Computed values

formula & space group & method & result \\
\hline
YIr2Si2 & I4/mmm & DFT-PBEsol & phonon contribution to the resistivity at T = 300 K along the best-conducting axis 11.01 uOhm cm; resistivity anisotropy ρ_max/ρ_min 2.24; square-wire resistivity ρ (w = 8 nm, T = 300 K) 20.9 uOhm cm \\
AcNi₄Ge & P6̄m2, no. 187 & DFT-r2SCAN & phonon contribution to the resistivity at T = 300 K along the best-conducting axis 14.21 uOhm cm; resistivity anisotropy ρ_max/ρ_min 2.53; r2SCAN electron-phonon resistivity at 77 K in the Ziman approximation 4.26 uOhm cm; phonon-limited temperature coefficient of resistivity α (r2SCAN, 300 K) 0.355 % per K; Drude mean free time of electrons at 300 K from the r2SCAN functional 17.0 fs; r2SCAN plasma frequency 3.48 eV \\
CaNi₂P₂ & I4/mmm, no. 139 & DFT-PBEsol & phonon contribution to the resistivity at T = 300 K along the best-conducting axis 8.31 uOhm cm; resistivity anisotropy ρ_max/ρ_min 2.00; ρ_ph(77 K) from Ziman's resistivity formula 1.50 uOhm cm; temperature coefficient of the phonon-limited resistivity at 300 K 0.39 % per K; τ_Drude(300 K) 17.8 fs; plasma frequency (PBEsol) 4.70 eV \\
YbGa₂ & P6₃/mmc, no. 194 & DFT-PBEsol & phonon contribution to the resistivity at T = 300 K along the best-conducting axis 14.27 uOhm cm; resistivity anisotropy ρ_max/ρ_min 2.80; ρ_ph(77 K) from Ziman's resistivity formula 3.18 uOhm cm; temperature coefficient of the phonon-limited resistivity at 300 K 0.355 % per K; τ_Drude(300 K) 48.4 fs; plasma frequency (PBEsol) 2.36 eV \\
MgRhCd & I4mm, no. 107 & DFT-PBEsol & phonon contribution to the resistivity at T = 300 K along the best-conducting axis 6.97 uOhm cm; resistivity anisotropy ρ_max/ρ_min 1.40; ρ_ph(77 K) from Ziman's resistivity formula 1.66 uOhm cm; temperature coefficient of the phonon-limited resistivity at 300 K 0.35 % per K; τ_Drude(300 K) 20.7 fs; plasma frequency (PBEsol) 5.24 eV \\
Co2AlSi3 & P-4m2 & DFT-PBEsol & phonon contribution to the resistivity at T = 300 K along the best-conducting axis 16.20 uOhm cm; resistivity anisotropy ρ_max/ρ_min 1.48; square-wire resistivity ρ (w = 8 nm, T = 300 K) 26.0 uOhm cm \\
TcRh₂ & P3̄m1, no. 164 & DFT-PBEsol & phonon contribution to the resistivity at T = 300 K along the best-conducting axis 7.15 uOhm cm; resistivity anisotropy ρ_max/ρ_min 2.63; ρ_ph(77 K) from Ziman's resistivity formula 1.11 uOhm cm; temperature coefficient of the phonon-limited resistivity at 300 K 0.373 % per K; τ_Drude(300 K) 8.1 fs; plasma frequency (PBEsol) 8.17 eV \\
C15 NaAu₂ & - & DFT-PBEsol & phonon contribution to the resistivity at T = 300 K along the best-conducting axis 8.63 uOhm cm; resistivity anisotropy ρ_max/ρ_min 1.00; ρ_ph(77 K) from Ziman's resistivity formula 1.89 uOhm cm; temperature coefficient of the phonon-limited resistivity at 300 K 0.342 % per K; τ_Drude(300 K) 17.7 fs; plasma frequency (PBEsol) 5.66 eV \\
RhSn & P-62m & DFT-PBEsol & phonon contribution to the resistivity at T = 300 K along the best-conducting axis 2.30 uOhm cm; resistivity anisotropy ρ_max/ρ_min 18.75; square-wire resistivity ρ (w = 8 nm, T = 300 K) 5.1 uOhm cm \\
LaZn₂Al₂ & I4/mmm, no. 139 & DFT-PBEsol & phonon contribution to the resistivity at T = 300 K along the best-conducting axis 11.55 uOhm cm; resistivity anisotropy ρ_max/ρ_min 2.18; square-wire resistivity ρ (w = 8 nm, T = 300 K) 32.4 uOhm cm \\
Fe₂CoAl & F4̄3m, no. 216 & DFT-PBEsol & phonon contribution to the resistivity at T = 300 K along the best-conducting axis 12.35 uOhm cm; mean current spin polarization ⟨P⟩ (e-ph scattering only) 64 %; abs(mean current spin polarization), e–ph scattering only 64 %; largest phonon-limited transport spin polarisation along any direction 64 % \\
CsLaHg₄ & P6/mmm, no. 191 & DFT-r2SCAN & phonon contribution to the resistivity at T = 300 K along the best-conducting axis 42.71 uOhm cm; resistivity anisotropy ρ_max/ρ_min 6.08; r2SCAN electron-phonon resistivity at 77 K in the Ziman approximation 14.11 uOhm cm; phonon-limited temperature coefficient of resistivity α (r2SCAN, 300 K) 0.34 % per K; Drude mean free time of electrons at 300 K from the r2SCAN functional 6.6 fs; r2SCAN plasma frequency 3.54 eV \\
Os₂Al₂Si & I4/mmm, no. 139 & DFT-PBEsol & phonon contribution to the resistivity at T = 300 K along the best-conducting axis 30.47 uOhm cm; resistivity anisotropy ρ_max/ρ_min 1.58; ρ_ph(77 K) from Ziman's resistivity formula 8.25 uOhm cm; temperature coefficient of the phonon-limited resistivity at 300 K 0.35 % per K; τ_Drude(300 K) 27.3 fs; plasma frequency (PBEsol) 2.11 eV \\
ordered ZrSb₀.₅P₀.₅ & P6₃/mmc, no. 194 & DFT-PBEsol & phonon contribution to the resistivity at T = 300 K along the best-conducting axis 26.43 uOhm cm; resistivity anisotropy ρ_max/ρ_min 1.00; ρ_ph(77 K) from Ziman's resistivity formula 3.37 uOhm cm; temperature coefficient of the phonon-limited resistivity at 300 K 0.38 % per K; τ_Drude(300 K) 30.4 fs; plasma frequency (PBEsol) 2.47 eV \\
ThTcSi & P4/nmm, no. 129 & DFT-PBEsol & phonon contribution to the resistivity at T = 300 K along the best-conducting axis 43.61 uOhm cm; resistivity anisotropy ρ_max/ρ_min 1.00; ρ_ph(77 K) from Ziman's resistivity formula 7.92 uOhm cm; temperature coefficient of the phonon-limited resistivity at 300 K 0.36 % per K; τ_Drude(300 K) 8.5 fs; plasma frequency (PBEsol) 3.63 eV \\
L12 Mn3Pt & Pm-3m & DFT-PBEsol & phonon contribution to the resistivity at T = 300 K along the best-conducting axis 13.20 uOhm cm; mean current spin polarization ⟨P⟩ (e-ph scattering only) -6 %; abs(mean current spin polarization), e–ph scattering only 6 %; largest phonon-limited transport spin polarisation along any direction 14 % \\
Zr₃Re₂In & P4/mmm, no. 123 & DFT-PBEsol & phonon contribution to the resistivity at T = 300 K along the best-conducting axis 21.68 uOhm cm; resistivity anisotropy ρ_max/ρ_min 2.51; ρ_ph(77 K) from Ziman's resistivity formula 4.33 uOhm cm; temperature coefficient of the phonon-limited resistivity at 300 K 0.36 % per K; τ_Drude(300 K) 10.4 fs; plasma frequency (PBEsol) 4.17 eV \\
Y₂Ni₂Sn & Immm, no. 71 & DFT-PBEsol & phonon contribution to the resistivity at T = 300 K along the best-conducting axis 27.75 uOhm cm; resistivity anisotropy ρ_max/ρ_min 1.78; ρ_ph(77 K) from Ziman's resistivity formula 6.27 uOhm cm; temperature coefficient of the phonon-limited resistivity at 300 K 0.352 % per K; τ_Drude(300 K) 10.6 fs; plasma frequency (PBEsol) 3.66 eV \\
RbCu₄TeS₂ & P4/mmm, no. 123 & DFT-r2SCAN & phonon contribution to the resistivity at T = 300 K along the best-conducting axis 29.49 uOhm cm; resistivity anisotropy ρ_max/ρ_min 18.62; r2SCAN electron-phonon resistivity at 77 K in the Ziman approximation 8.38 uOhm cm; phonon-limited temperature coefficient of resistivity α (r2SCAN, 300 K) 0.35 % per K; Drude mean free time of electrons at 300 K from the r2SCAN functional 17.1 fs; r2SCAN plasma frequency 2.58 eV \\
RaPtSb & P6̄m2, no. 187 & DFT-PBEsol & phonon contribution to the resistivity at T = 300 K along the best-conducting axis 41.95 uOhm cm; resistivity anisotropy ρ_max/ρ_min 12.46; ρ_ph(77 K) from Ziman's resistivity formula 14.00 uOhm cm; temperature coefficient of the phonon-limited resistivity at 300 K 0.34 % per K; τ_Drude(300 K) 4.9 fs; plasma frequency (PBEsol) 4.04 eV \\
YbAl₂Ge₂ & P3̄m1, no. 164 & DFT-PBEsol & phonon contribution to the resistivity at T = 300 K along the best-conducting axis 12.63 uOhm cm; resistivity anisotropy ρ_max/ρ_min 2.05; ρ_ph(77 K) from Ziman's resistivity formula 2.29 uOhm cm; temperature coefficient of the phonon-limited resistivity at 300 K 0.37 % per K; τ_Drude(300 K) 31.0 fs; plasma frequency (PBEsol) 3.22 eV \\
SrNiP & P6̄m2, no. 187 & DFT-PBEsol & phonon contribution to the resistivity at T = 300 K along the best-conducting axis 12.58 uOhm cm; resistivity anisotropy ρ_max/ρ_min 16.06; ρ_ph(77 K) from Ziman's resistivity formula 2.39 uOhm cm; temperature coefficient of the phonon-limited resistivity at 300 K 0.38 % per K; τ_Drude(300 K) 13.4 fs; plasma frequency (PBEsol) 4.47 eV \\
Sr₂Cu₂Cl & P6̄m2, no. 187 & DFT-PBEsol & phonon contribution to the resistivity at T = 300 K along the best-conducting axis 11.63 uOhm cm; resistivity anisotropy ρ_max/ρ_min 199.90; ρ_ph(77 K) from Ziman's resistivity formula 3.41 uOhm cm; temperature coefficient of the phonon-limited resistivity at 300 K 0.35 % per K; τ_Drude(300 K) 18.0 fs; plasma frequency (PBEsol) 3.95 eV \\
LiCu3Zn2 & P-3m1 & DFT-PBEsol & phonon contribution to the resistivity at T = 300 K along the best-conducting axis 5.57 uOhm cm; resistivity anisotropy ρ_max/ρ_min 1.02; ρ_ph(77 K) from Ziman's resistivity formula 1.04 uOhm cm; temperature coefficient of the phonon-limited resistivity at 300 K 0.36 % per K; τ_Drude(300 K) 11.9 fs; plasma frequency (PBEsol) 8.54 eV \\
ThSbTe & P4/nmm, no. 129 & DFT-r2SCAN & phonon contribution to the resistivity at T = 300 K along the best-conducting axis 21.36 uOhm cm; resistivity anisotropy ρ_max/ρ_min 21.98; r2SCAN electron-phonon resistivity at 77 K in the Ziman approximation 6.40 uOhm cm; phonon-limited temperature coefficient of resistivity α (r2SCAN, 300 K) 0.34 % per K; Drude mean free time of electrons at 300 K from the r2SCAN functional 9.1 fs; r2SCAN plasma frequency 4.15 eV \\
TiS & P63/mmc & DFT-PBEsol & phonon contribution to the resistivity at T = 300 K along the best-conducting axis 32.53 uOhm cm; resistivity anisotropy ρ_max/ρ_min 1.14; ρ_ph(77 K) from Ziman's resistivity formula 2.99 uOhm cm; temperature coefficient of the phonon-limited resistivity at 300 K 0.41 % per K; τ_Drude(300 K) 12.2 fs; plasma frequency (PBEsol) 3.36 eV \\
Sc₂InC MAX phase & - & DFT-PBEsol & phonon contribution to the resistivity at T = 300 K along the best-conducting axis 20.95 uOhm cm; resistivity anisotropy ρ_max/ρ_min 34.00; ρ_ph(77 K) from Ziman's resistivity formula 6.15 uOhm cm; temperature coefficient of the phonon-limited resistivity at 300 K 0.35 % per K; τ_Drude(300 K) 11.3 fs; plasma frequency (PBEsol) 3.74 eV \\
V₂CP MAX phase & - & DFT-PBEsol & phonon contribution to the resistivity at T = 300 K along the best-conducting axis 15.56 uOhm cm; resistivity anisotropy ρ_max/ρ_min 1.36; ρ_ph(77 K) from Ziman's resistivity formula 1.04 uOhm cm; temperature coefficient of the phonon-limited resistivity at 300 K 0.457 % per K; τ_Drude(300 K) 14.7 fs; plasma frequency (PBEsol) 4.20 eV \\
LiYCu2Al2 & Cmmm & DFT-PBEsol & phonon contribution to the resistivity at T = 300 K along the best-conducting axis 13.87 uOhm cm; resistivity anisotropy ρ_max/ρ_min 1.74; ρ_ph(77 K) from Ziman's resistivity formula 2.70 uOhm cm; temperature coefficient of the phonon-limited resistivity at 300 K 0.372 % per K; τ_Drude(300 K) 11.1 fs; plasma frequency (PBEsol) 4.94 eV \\
CuBe2AlB2 & P-4m2 & DFT-PBEsol & phonon contribution to the resistivity at T = 300 K along the best-conducting axis 7.09 uOhm cm; resistivity anisotropy ρ_max/ρ_min 1.40; ρ_ph(77 K) from Ziman's resistivity formula 0.46 uOhm cm; temperature coefficient of the phonon-limited resistivity at 300 K 0.495 % per K; τ_Drude(300 K) 13.2 fs; plasma frequency (PBEsol) 6.89 eV \\
TcRh₃ & P6₃/mmc, no. 194 & DFT-PBEsol & phonon contribution to the resistivity at T = 300 K along the best-conducting axis 8.34 uOhm cm; resistivity anisotropy ρ_max/ρ_min 1.94; ρ_ph(77 K) from Ziman's resistivity formula 1.16 uOhm cm; temperature coefficient of the phonon-limited resistivity at 300 K 0.376 % per K; τ_Drude(300 K) 10.2 fs; plasma frequency (PBEsol) 6.95 eV \\
BaAuIn₃ & I4mm, no. 107 & DFT-r2SCAN & phonon contribution to the resistivity at T = 300 K along the best-conducting axis 15.73 uOhm cm; resistivity anisotropy ρ_max/ρ_min 1.44; r2SCAN electron-phonon resistivity at 77 K in the Ziman approximation 3.81 uOhm cm; phonon-limited temperature coefficient of resistivity α (r2SCAN, 300 K) 0.342 % per K; Drude mean free time of electrons at 300 K from the r2SCAN functional 10.2 fs; r2SCAN plasma frequency 5.25 eV \\